First-principles data

r2SCAN on HSE06 geometries run on gallium nitride, Fe_Ga–Ge_Ga center, 0 charge state, S = 2, near-C1 symmetry finished: net spin on all the Fe atoms = 3.55 electrons, net spin on all the Ga atoms = 0.08 electrons, net spin on all the Ge atoms = 0.00 electrons, net spin on all the N atoms = 0.37 electrons
HSE06 run on bixbyite yttria, Fe_Y center, charge state -2, total spin 3/2, Y site with CN = 6 (avg. Y–O 2.28 Å), point group ≈ C1 finished: net spin on all the Fe atoms = 3.23 electrons, net spin on all the O atoms = -0.02 electrons, net spin on all the Y atoms = -0.20 electrons